Calculated properties

the reaction SiH3Cl* → SiH3* + Cl* on Si-terminated tetragonal WSi2(112) precovered with 14.5 Si per nm², 1.24 nm² cell by r2SCAN+rVV10//rev-vdW-DF2 (remark: the same calculation in rev-vdW-DF2 missed its lab check on clean surfaces' barriers; the surface itself rearranges; the search may have missed a lower arrangement of the layer) -> reverse activation energy relative to the separately adsorbed products 1.94 eV
the reaction NiCl2* → NiCl* + Cl* on Ni/Si-terminated NiSi(111) precovered with 2.6 H per nm², 1.16 nm² cell by r2SCAN+rVV10//rev-vdW-DF2 (remark: the same calculation in rev-vdW-DF2 missed its lab check on clean surfaces' barriers; the layer rearranges into a higher form than its reference, and a lower one may exist) -> reverse activation energy relative to the separately adsorbed products 0.83 eV, E_TS relative to the gas-phase reactant -3.27 eV, TS energy shift, covered minus clean surface, gas-referenced 0.53 eV